LaNb6Sn6 in P6/mmm; r2SCAN; elastic constant C11 238 GPa; elastic constant C12 77.9 GPa; elastic constant C13 64.3 GPa; elastic constant C33 240 GPa; elastic constant C44 78.0 GPa
K2Mn(SO4)F3 in P2_1/c, No. 14; r2SCAN+U; elastic constant C11 62.0 GPa; elastic constant C12 16.7 GPa; elastic constant C13 19.7 GPa; elastic constant C22 54.9 GPa; elastic constant C23 26.9 GPa; elastic constant C33 54.0 GPa